{"formula": "CsVS3", "case": "(100) film, about 10 Å thick (on the ordered crystal's own axes)", "xc": "LDA", "remark": "doubtful: the gap is so narrow that the bands may be crossed or inverted", "theoretical smallest direct gap [eV]": 0.094}
{"formula": "InPd2La2", "sg": "P4/mbm", "xc": "HSE06", "remark": "doubtful: it includes the strain energy of another functional's geometry", "formation energy [eV/atom]": -1.0}
{"formula": "AlGa4In2Sb7", "sg": "Imm2", "xc": "HSE06", "theoretical widest gap near the Fermi level [eV]": 0.632, "theoretical gap between filled and empty levels [eV]": 0.632}
{"formula": "AgRbS3", "sg": "C2/c", "xc": "rMS-RPBEl", "remark": "doubtful: it includes the strain energy of another functional's geometry", "formation energy [eV/atom]": -0.4}